compound & space group & theory & result \\
\hline
Rb₃Ba₂NpTe₆ & C2/m & r2SCAN+rVV10 & mean Bader effective charge Q_B of Rb 0.78 e; mean Bader effective charge Q_B of Ba 1.40 e; mean Bader effective charge Q_B of Np 1.70 e; mean Bader effective charge Q_B of Te -1.14 e \\
Fe₄PtAl₅ & P4/mmm & r2SCAN & mean Bader effective charge Q_B of Fe -1.59 e; mean Bader effective charge Q_B of Pt -2.16 e; mean Bader effective charge Q_B of Al 1.71 e \\
MgIn₂Bi₂ & Cm & r2SCAN+rVV10 & mean Bader effective charge Q_B of Mg 1.46 e; mean Bader effective charge Q_B of In 0.20 e; mean Bader effective charge Q_B of Bi -0.93 e \\
C₁₄H₂₄LiP & P1̄ & r2SCAN+rVV10 & mean Bader effective charge Q_B of Li 0.87 e; mean Bader effective charge Q_B of C -0.27 e; mean Bader effective charge Q_B of P 2.51 e; mean Bader effective charge Q_B of H 0.02 e \\
Sr₂Pt₇ & R3̄m & r2SCAN & mean Bader effective charge Q_B of Sr 1.43 e; mean Bader effective charge Q_B of Pt -0.41 e \\
La2NiGa3 & Cm & r2SCAN & mean Bader effective charge Q_B of La 1.33 e; mean Bader effective charge Q_B of Ni -0.75 e; mean Bader effective charge Q_B of Ga -0.63 e \\
Ac₃As₂Se & Immm & r2SCAN+rVV10 & mean Bader effective charge Q_B of Ac 1.79 e; mean Bader effective charge Q_B of As -1.92 e; mean Bader effective charge Q_B of Se -1.51 e \\
Ba₂RhO₄ & I4₁/acd & r2SCAN & mean Bader effective charge Q_B of Ba 1.55 e; mean Bader effective charge Q_B of Rh 1.57 e; mean Bader effective charge Q_B of O -1.17 e \\
C₁₁H₁₀ClCuN₃O₂ & P1̄ & r2SCAN+rVV10 & mean Bader effective charge Q_B of Cu 1.12 e; mean Bader effective charge Q_B of C 0.41 e; mean Bader effective charge Q_B of O -1.22 e; mean Bader effective charge Q_B of N -1.34 e; mean Bader effective charge Q_B of H 0.15 e; mean Bader effective charge Q_B of Cl -0.74 e \\
VCoIrZn & F4̄3m & r2SCAN & mean Bader effective charge Q_B of V 1.23 e; mean Bader effective charge Q_B of Co -0.07 e; mean Bader effective charge Q_B of Ir -1.47 e; mean Bader effective charge Q_B of Zn 0.31 e \\
Sc₄IrCl₄ & C2/c & r2SCAN & mean Bader effective charge Q_B of Sc 1.60 e; mean Bader effective charge Q_B of Ir -3.07 e; mean Bader effective charge Q_B of Cl -0.83 e \\
SrPuO₂(TeO₃)₂ & C2/m & r2SCAN+rVV10 & mean Bader effective charge Q_B of Sr 1.69 e; mean Bader effective charge Q_B of Pu 2.74 e; mean Bader effective charge Q_B of Te 2.37 e; mean Bader effective charge Q_B of O -1.14 e \\
La₃RhSn & Pnma & r2SCAN & mean Bader effective charge Q_B of La 1.22 e; mean Bader effective charge Q_B of Rh -1.84 e; mean Bader effective charge Q_B of Sn -1.83 e \\
Y₄NiPt₃ & Pmm2 & r2SCAN & mean Bader effective charge Q_B of Y 1.69 e; mean Bader effective charge Q_B of Ni -1.26 e; mean Bader effective charge Q_B of Pt -1.84 e \\
HfTaPt4 & C2/m & r2SCAN & mean Bader effective charge Q_B of Hf 1.96 e; mean Bader effective charge Q_B of Ta 1.82 e; mean Bader effective charge Q_B of Pt -0.94 e \\
Rb₂PdC₂ & P3̄m1 & r2SCAN & mean Bader effective charge Q_B of Rb 0.78 e; mean Bader effective charge Q_B of Pd -0.28 e; mean Bader effective charge Q_B of C -0.64 e \\